At the r²SCAN level, Os3Ir (space group Pmmn) shows an enthalpy of formation of -0.01 eV/atom. According to r²SCAN, the Ni3Ru2Al6 (01-13) surface (space group No. 164) (nonmagnetic calculation) has a γ_surf of 2.11 J/m². At the HSE06+D3 level, RbNaLiCuTe2 (space group No. 99) shows a net magnetization of 0.00 μB per atom. At the r2SCAN+rVV10 level, Al3AsS3 (space group P3m1) shows a shear modulus of 29 GPa and a modulus of elasticity of 74 GPa.